compound & space group & functional & result \\
\hline
hexagonal SnHgSr & P6₃mc, no. 186 & r2SCAN meta-GGA & electric field gradient V_zz at Hg 24.9 ×10²¹ V/m²; EFG asymmetry (Hg) 0.00 \\
orthorhombic AuPtLa₂ & Amm2, no. 38 & r2SCAN meta-GGA & electric field gradient V_zz at Pt 16.1 ×10²¹ V/m²; EFG asymmetry (Pt) 0.38; electric field gradient V_zz at Au 17.3 ×10²¹ V/m²; EFG asymmetry (Au) 0.28; unsigned quadrupole coupling constant (QCC) of Au 229 MHz; highest pure quadrupole resonance frequency of gold 116 MHz \\
tetragonal ZnPtCaSi₂ & I4̄m2, no. 119 & r2SCAN meta-GGA & electric field gradient V_zz at Pt -7.35 ×10²¹ V/m²; EFG asymmetry (Pt) 0.00 \\
orthorhombic Ga₃Ir₂NiZr₂Hf & Amm2, no. 38 & r2SCAN meta-GGA & electric field gradient V_zz at Ir 43.1 ×10²¹ V/m²; EFG asymmetry (Ir) 0.04; unsigned quadrupole coupling constant (QCC) of Ir 850 MHz; highest pure quadrupole resonance frequency of iridium 425 MHz \\
rhombohedral AuPtPdB & R3m, no. 160 & r2SCAN meta-GGA & electric field gradient V_zz at Pt -9.70 ×10²¹ V/m²; EFG asymmetry (Pt) 0.00 \\
orthorhombic InAuPt₂Mg₂La₃ & Amm2, no. 38 & r2SCAN meta-GGA & electric field gradient V_zz at Au -5.87 ×10²¹ V/m²; EFG asymmetry (Au) 0.37; unsigned quadrupole coupling constant (QCC) of Au 77.7 MHz; highest pure quadrupole resonance frequency of gold 39.7 MHz \\
orthorhombic Sn₂BiNaS₄ & Fmm2, no. 42 & r2SCAN meta-GGA & electric field gradient V_zz at Na 0.53 ×10²¹ V/m²; EFG asymmetry (Na) 0.10; unsigned quadrupole coupling constant (QCC) of Na 1.34 MHz; highest pure quadrupole resonance frequency of sodium 0.669 MHz; electric field gradient V_zz at Bi 15.4 ×10²¹ V/m²; EFG asymmetry (Bi) 0.78 \\
Mg2RhAu4 & I4/mmm & r2SCAN meta-GGA & electric field gradient V_zz at Rh -1.43 ×10²¹ V/m² \\